Computed values

C on N's site next to interstitial O in beta-Si3N4 (P63/m) (charge +2, spin 1/2, on the N site with 3 Si at a mean 1.73 Å, about C1 symmetry, nucleus: N with 3 Si at 1.70 to 1.77 Å, 2.87 Å from the atom with the most spin) was studied in hybrid DFT (HSE06), where its a_iso(¹⁴N) equals 7.23 MHz, its ¹⁴N anisotropic hyperfine constant b (A∥ = a + 2b) equals 1.83 MHz, its ¹⁴N quadrupole coupling constant e²qQ/h equals -2.20 MHz, its nuclear quadrupole coupling asymmetry η equals 0.18, its Voronoi spin population of the atom equals 0.035 electrons and its site-projected net spin of s character (PAW sphere) equals 0.003 electrons.
Within DD-PBE0 on HSE06 geometries, a C interstitial defect (C_{i}) in wurtzite aluminum nitride (P6_3mc) (charge +3, spin 1/2, about C3v symmetry, nucleus: N with 4 Al at 1.85 to 1.92 Å, 4.54 Å from the atom with the most spin, mean of 3 alike) (remark: this charge is never the stable one; a lower, rearranged state exists) is found to have an a_iso(¹⁴N) of 2.19 MHz, a ¹⁴N anisotropic hyperfine constant b (A∥ = a + 2b) of 0.43 MHz, a ¹⁴N quadrupole coupling constant e²qQ/h of 0.42 MHz and a Voronoi spin population of the atom of 0.008 electrons.